First-principles data

DFT-r2SCAN predicts that Bi at the Σ7 [-111] symmetric tilt boundary with a (321) boundary plane in bcc Mo (one solute per 0.93 nm² of GB, occupying the most loosely packed Mo site) (remark: this method missed its lab check) has a solute segregation energy, referenced to a substitutional site in bulk Mo (negative values favour segregation) of -1.64 eV.